Simulation summary

[r²SCAN+rVV10] beta-Si3N4 (0001) (clean surface), surface N atom (bonded to 2 Si, and to Hf of the adsorbate; 0.2 Å below the adsorbate-free surface's top heavy atom; one of 3 alike) beside intact adsorbed Hf(NMe2)4, at a coverage of 0.67/nm² (remark: the surface is metastable, as it has a lower form; partly dissociated, with a bond stretched by over 18%): shortest N-Si bond distance = 1.69 angstrom, d_max(N–Si) = 1.73 angstrom, nitrogen–hafnium bond distance to the adsorbate = 2.34 angstrom